Simulation summary

HSE06 ΔSCF on r²SCAN geometries predicts that a Nb substitutional on Zr adjacent to a Sr substitutional on Zr (NbZr–SrZr) in monoclinic zirconia (P2$_1$/c) (charge -1, atom: Sr with 7 O at 2.28 to 2.45 Å, part of the defect) (remark: such values missed their lab check, which had only other elements) has a Sr 3d XPS chemical shift vs. Sr on the Zr site (q = -2) of 0.28 eV.